r2SCAN+rVV10 run on Cu3Pt2 (No. 12) finished: theoretical band gap = 0.00 eV
HSE06 run on RbMgAsCl6 (P312) finished: theoretical band gap = 4.54 eV
HISS+SOC run on Pb4SSe2Te (No. 10), +1.6% biaxial strain in (001), no Poisson relaxation finished: theoretical band gap = 0.00 eV
PBEsol run on ZnIr2Zr (No. 225), in the ZrCu2Zn lattice finished: theoretical band gap = 0.00 eV
HSE06 run on zinc-blende BeO, (001) biaxial strain, ε = +3% finished: theoretical band gap = 8.18 eV; vs expt.: unstrained BeO (P63mc): band gap = 10.6 eV
M06-SX run on Heusler AlCo2Ta, -2.25% biaxial strain in (001), no Poisson relaxation finished: theoretical band gap = 0.00 eV
r2SCAN run on Mn3V2Hf (No. 123) (remark: doubtful) finished: theoretical band gap = 0.00 eV
HISS run on Sn3Rh3Zr3LiNa2 (No. 44) finished: theoretical band gap = 1.64 eV
PBEsol run on Zn4HgTe5 (No. 160), uniaxially strained by -1.5% along [1-100] finished: theoretical band gap = 0.37 eV
r2SCAN run on ScSO (No. 8) finished: theoretical band gap = 2.04 eV
HSE06 run on NbBiO4 (No. 36), (001) biaxial strain, ε = +1% finished: theoretical band gap = 3.57 eV; vs expt.: unstrained NbBiO4 (phase not stated): band gap = 2.6 eV
r2SCAN+D3(BJ)-ATM run on InGa7Se6S2 (P3m1), +2% uniaxial strain along [11-20], other dimensions held finished: theoretical band gap = 1.19 eV
HLE16 run on Sb2SSeTe (P21/m), +3% biaxial strain in the (010) plane finished: theoretical band gap = 0.97 eV
evGW0@PBEsol run on Rb2KIrO6 (Fm-3m) finished: theoretical band gap = 2.19 eV
HSE06 run on In2Ag2Se3Te (No. 5) finished: theoretical band gap = 0.91 eV
LDA run on niningerite (MgS) finished: theoretical band gap = 2.65 eV
HLE17 run on CsCl-type VFe, (001) biaxial strain, ε = -3% (remark: doubtful) finished: theoretical band gap = 0.00 eV
HSE06+D3(BJ) run on CdSrAsI (No. 166) finished: theoretical band gap = 1.57 eV
HSE06 run on PbHfO4 (No. 65), in the HfSnO4 lattice finished: theoretical band gap = 3.19 eV
DD-RSH-CAM run on Cu2SnBr6 (R-3), at 8 GPa finished: theoretical band gap = 2.50 eV
M06-SX run on Al2GaIn3N6 (No. 156) finished: theoretical band gap = 1.87 eV
HISS run on Cu3RhPt2 (No. 123) finished: theoretical band gap = 0.00 eV
PBEsol+DMFT run on NiSi2 (Pnnm) finished: theoretical band gap = 0.00 eV
HSE06 run on Pt4Mo (No. 87), (001) biaxial strain, ε = -1% finished: theoretical band gap = 0.00 eV
LDA run on Mo2MgO4 (No. 227) finished: theoretical band gap = 0.00 eV
r2SCAN run on B2 NiAl (Pm-3m), +2.25% shear strain between [001] and [110] finished: theoretical band gap = 0.00 eV; vs expt.: unstrained NiAl (CsCl structure, Pm-3m): band gap = 0 eV (metallic, no gap)
HSE06 run on InCdRbI6 (No. 149) finished: theoretical band gap = 2.66 eV
DSH run on davemaoite (CaSiO3) (No. 221), uniaxially strained by +1% along [001] finished: theoretical band gap = 7.21 eV
sX-LDA run on Mg2Sr3BaP4 (No. 8) finished: theoretical band gap = 1.47 eV
HSE06 run on NbWC2 (No. 157) finished: theoretical band gap = 0.00 eV
HSE06 run on InAg4Sr (No. 216) finished: theoretical band gap = 0.00 eV
HSE06 run on AlGa2Co3 (No. 123) finished: theoretical band gap = 0.00 eV